Calculated properties

At the r2SCAN+rVV10 level, CoKO2 in P4/nmm (remark: not the ground state) shows an E_f of -1.46 eV per atom.